DFT results

Formula; Symmetry; Case; Theory; Mean separation of the defect's hydrogen atom from 4 neighbouring yttrium atoms [Å]; net integrated spin magnetization [Bohr magnetons]
cubic Y2O3; Ia-3, cubic; (H_{i}–Hf_{Y}) defect complex, charge -1, C1 symmetry; DFT-r2SCAN; 2.314; 1